| formula | space group | case | theory | result |
|---|---|---|---|---|
| Pd6Sn2Si | P-62m | (10-10) surface, 6.0 Å film | OFR2 | E_vac − EF 4.53 eV |
| manganese iron silicide MnFeSi | P-62m | (10-10) face, film 5.5 angstroms in thickness | PBEsol+DMFT | largest long-lived d-shell local moment in the paramagnetic state 3.345 Bohr magnetons; maximum short-time (τ = 0) d-shell moment 3.527 Bohr magnetons |
| Mg6SSe5 | C2/m | - | PET-OMat-S (machine-learned potential) | isotropic shear modulus μ (Hill approximation) 42.55 GPa; modulus of elasticity (Hill average) 104.7 GPa; Poisson's ratio (Voigt–Reuss–Hill average) 0.230; longitudinal sound velocity vl (polycrystalline) 5.585 km s⁻¹; transverse wave speed cT in a polycrystalline solid 3.308 km s⁻¹; elastic-constant Debye temperature TD 399.3 K |
| Mg-La-Cu compound MgLaCu | P-62m | neutral La on the Cu site (9-fold site), 27-atom supercell, referenced to the pure elements | r2SCAN | defect formation energy 1.20 eV |
| cesium copper cobalt sulfide CsCuCoS₂ | I-4m2 | (100) face, film 5.7 angstroms in thickness | r2SCAN | mean density of states in a window of roughly ±0.2 eV centred on EF 0.364 states/eV per atom; largest local magnetic moment (spin contribution) 2.277 Bohr magnetons |
| Ge₂Si | P2₁ | neutral Li interstitial, 24-atom simulation cell, Si-rich chemical potentials | r2SCAN | defect formation energy 0.58 eV |
| La-Fe-Ag compound La₅FeAg₂ | Pbam | (010) face, film 12.2 angstroms in thickness | PBEsol | average nearest-neighbor distance 2.775 Å; extent of the slab's atomic coordinates along the surface normal 10.60 Å; smallest interatomic separation 2.368 Å |
| Ca-Mg-Rh compound CaMg₈Rh₄ | C2/m | neutral vacancy on the Mg sublattice (next to 6 Mg and 4 Rh), simulation box of 26 atoms | r2SCAN | average outward movement of the atoms coordinating the defect site -0.061 Å; maximum host-atom displacement 0.251 Å |